First-principles data

Compound  Space group  System  Theory  Remark  Result
rock-salt ZrN  Fm-3m  -2.25% biaxial strain in the (001) plane  r²SCAN  -  ρλ figure of merit for basal-plane transport 6.360 10⁻¹⁶ Ω m²; ρλ figure of merit for c-axis transport 6.775 10⁻¹⁶ Ω m²; strain energy Es 26.25 meV per atom; direction-averaged in-plane stress σip (positive for tension) -16.26 GPa
B1 tantalum monocarbide  -  +1.6% biaxial strain in the (001) plane  PBEsol  -  ρλ figure of merit for basal-plane transport 7.058 10⁻¹⁶ Ω m²; ρλ figure of merit for c-axis transport 6.982 10⁻¹⁶ Ω m²; strain energy Es 14.04 meV per atom; direction-averaged in-plane stress σip (positive for tension) 12.45 GPa
Mg₂Ni₃N  R3̄m  -  PBEsol  -  ρλ figure of merit for basal-plane transport 15.94 10⁻¹⁶ Ω m²; ρλ figure of merit for c-axis transport 8.630 10⁻¹⁶ Ω m²; Poisson's ratio (Voigt–Reuss–Hill average) 0.326; polycrystalline longitudinal sound velocity 6.138 km/s; polycrystalline transverse sound velocity 3.116 km/s; Debye temperature from elastic constants 462.2 K
4H-elemental silver  P6₃/mmc  -1.5% biaxial strain in the (0001) plane  PBEsol  -  ρλ figure of merit for basal-plane transport 8.062 10⁻¹⁶ Ω m²; ρλ figure of merit for c-axis transport 8.707 10⁻¹⁶ Ω m²; direction-averaged in-plane stress σip (positive for tension) -3.876 GPa
face-centered tetragonal indium  -  at 2 GPa  r²SCAN  doubtful: it relaxed to a cell whose proportions differ from the given one's by over 8%  ρλ figure of merit for basal-plane transport 7.553 10⁻¹⁶ Ω m²; ρλ figure of merit for c-axis transport 6.438 10⁻¹⁶ Ω m²
AlB2-type magnesium diboride  P6/mmm  -  r²SCAN  -  ρλ figure of merit for basal-plane transport 8.631 10⁻¹⁶ Ω m²; ρλ figure of merit for c-axis transport 11.09 10⁻¹⁶ Ω m²
hcp scandium  -  at 4.5 GPa  PBE  -  ρλ figure of merit for basal-plane transport 13.20 10⁻¹⁶ Ω m²; ρλ figure of merit for c-axis transport 4.921 10⁻¹⁶ Ω m²
NiAs-type ScTe  P63/mmc  +1.2% uniaxial strain along [0001]  r²SCAN  -  ρλ figure of merit for basal-plane transport 26.62 10⁻¹⁶ Ω m²; ρλ figure of merit for c-axis transport 12.71 10⁻¹⁶ Ω m²; strain energy Es 0.619 meV per atom; uniaxial stress σ (positive in tension) 0.617 GPa
B2 ScAg  Pm-3m  +3% uniaxial strain along [001], other dimensions held  PBEsol  -  ρλ figure of merit for basal-plane transport 10.72 10⁻¹⁶ Ω m²; ρλ figure of merit for c-axis transport 9.810 10⁻¹⁶ Ω m²; strain energy Es 5.251 meV per atom; uniaxial stress σ (positive in tension) 2.980 GPa
Al2TaRu3  P4/mmm  -  r²SCAN  -  ρλ figure of merit for basal-plane transport 14.86 10⁻¹⁶ Ω m²; ρλ figure of merit for c-axis transport 13.11 10⁻¹⁶ Ω m²; Poisson's ratio (Voigt–Reuss–Hill average) 0.271; polycrystalline longitudinal sound velocity 6.227 km/s; polycrystalline transverse sound velocity 3.490 km/s; Debye temperature from elastic constants 477.9 K
Li (lithium metal)  Im3̄m  -2.25% biaxial strain in the (111) plane  PBEsol  -  ρλ figure of merit for basal-plane transport 9.147 10⁻¹⁶ Ω m²; ρλ figure of merit for c-axis transport 9.304 10⁻¹⁶ Ω m²; strain energy Es 1.699 meV per atom; direction-averaged in-plane stress σip (positive for tension) -0.693 GPa
hexagonal PtSn  -  -  PBEsol  -  ρλ figure of merit for basal-plane transport 8.481 10⁻¹⁶ Ω m²; ρλ figure of merit for c-axis transport 16.22 10⁻¹⁶ Ω m²
TiAl (titanium aluminide)  P6̄m2  -  PBE  -  ρλ figure of merit for basal-plane transport 6.794 10⁻¹⁶ Ω m²; ρλ figure of merit for c-axis transport 11.93 10⁻¹⁶ Ω m²
body-centered cubic tantalum metal  -  +1% biaxial strain in the (001) plane  PBE  -  ρλ figure of merit for basal-plane transport 4.423 10⁻¹⁶ Ω m²; ρλ figure of merit for c-axis transport 4.162 10⁻¹⁶ Ω m²; strain energy Es 2.150 meV per atom; direction-averaged in-plane stress σip (positive for tension) 2.019 GPa
TiTaRu2  P4/mmm  -  r²SCAN  -  ρλ figure of merit for basal-plane transport 11.36 10⁻¹⁶ Ω m²; ρλ figure of merit for c-axis transport 9.770 10⁻¹⁶ Ω m²
Ti (titanium)  P6/mmm  -  PBEsol  -  ρλ figure of merit for basal-plane transport 13.36 10⁻¹⁶ Ω m²; ρλ figure of merit for c-axis transport 14.86 10⁻¹⁶ Ω m²
hcp Y  P63/mmc  -  PBE+rVV10L  -  ρλ figure of merit for basal-plane transport 14.91 10⁻¹⁶ Ω m²; ρλ figure of merit for c-axis transport 6.377 10⁻¹⁶ Ω m²
AlCu  P-6m2  -  RPBE  -  ρλ figure of merit for basal-plane transport 12.80 10⁻¹⁶ Ω m²; ρλ figure of merit for c-axis transport 12.15 10⁻¹⁶ Ω m²
Al (aluminum)  Fm3̄m  -0.8% biaxial strain in the (111) plane  PBEsol  -  ρλ figure of merit for basal-plane transport 5.134 10⁻¹⁶ Ω m²; ρλ figure of merit for c-axis transport 4.899 10⁻¹⁶ Ω m²; strain energy Es 0.471 meV per atom; direction-averaged in-plane stress σip (positive for tension) -1.078 GPa
fluorite-type niobium dihydride  Fm3̄m  -2.4% uniaxial strain along [001]  RPBE  -  ρλ figure of merit for basal-plane transport 7.565 10⁻¹⁶ Ω m²; ρλ figure of merit for c-axis transport 9.117 10⁻¹⁶ Ω m²
TiTaN₂  P3̄m1  -  r²SCAN  -  ρλ figure of merit for basal-plane transport 8.066 10⁻¹⁶ Ω m²; ρλ figure of merit for c-axis transport 15.17 10⁻¹⁶ Ω m²
face-centered cubic iridium  -  +1.5% biaxial strain in the (001) plane  WC  -  ρλ figure of merit for basal-plane transport 3.633 10⁻¹⁶ Ω m²; ρλ figure of merit for c-axis transport 3.864 10⁻¹⁶ Ω m²
B2 ScRu  -  -1% biaxial strain in the (001) plane  PBEsol  -  ρλ figure of merit for basal-plane transport 6.176 10⁻¹⁶ Ω m²; ρλ figure of merit for c-axis transport 6.314 10⁻¹⁶ Ω m²; strain energy Es 2.643 meV per atom; direction-averaged in-plane stress σip (positive for tension) -2.801 GPa
Cu  Fm-3m  -2.4% biaxial strain in the (001) plane  PBEsol  -  ρλ figure of merit for basal-plane transport 6.503 10⁻¹⁶ Ω m²; ρλ figure of merit for c-axis transport 6.318 10⁻¹⁶ Ω m²; strain energy Es 7.069 meV per atom; direction-averaged in-plane stress σip (positive for tension) -4.540 GPa